Simulation summary

Q: What does DFT-PBEsol give for Ba2Nb2O7 (C2/m)?
A: The bulk modulus B_0 is 54 GPa.

Q: What does r2SCAN+D3(BJ)+SOC give for Y3Cd2Ag (P4/mmm)?
A: The ΔH_f is -0.39 eV per atom.

Task: estimate the PET-MAD-S 1.6 (machine-learned potential) result for Cu₂Al₃ (No. 164) (-1% uniaxial strain along [11-20]).
Answer: frequency of the lowest Γ-point optical mode (negative values denote imaginary frequencies) 126.7 cm-1

Q: What does DFT-r2SCAN give for ScNi₅ (No. 216) (-0.8% biaxial strain in the (111) plane) (remark: without LO-TO splitting)?
A: The highest phonon wavenumber at q = 0 (without LO–TO splitting) is 411 cm-1.

Task: estimate the DFT-PBEsol result for Pd4Mg3Al (I4/mmm).
Answer: DOS within ~0.2 eV of E_F 0.411 states/eV per atom, modulus of rigidity (Hill average) 29.57 GPa, Young's modulus (Voigt–Reuss–Hill average) 81.84 GPa, elastic modulus C11 187.8 GPa, elastic modulus C12 53.16 GPa and elastic modulus C13 112.7 GPa

Q: What does DFT-HSE06 give for CMn₂ (No. 164) (on the lattice of CV2)?
A: The DOS within ~0.2 eV of E_F is 0.310 states/eV per atom, the DOS spin polarization near E_F is -54.85 % and the maximum local spin moment is 3.049 μ_B.

Task: estimate the DFT-r2SCAN result for In₄Ga₂P₅As (No. 156).
Answer: volume per atom 24.3 Å3/atom

Q: What does DFT-PBEsol give for Zn₂ZrO₄ (No. 227)?
A: The frequency of the lowest Γ-point optical mode (negative values denote imaginary frequencies) is 106.6 cm-1, the ε_∞ (isotropic average) is 4.697, the κ_l,avg (300 K) is 7.183 W/mK, the Tr(κ_L)/3 at 300 K with zero isotopic mass variance is 7.245 W/mK, the n_avg (long-wavelength limit, mean over directions) is 2.167 and the extraordinary minus ordinary refractive index is 0.000.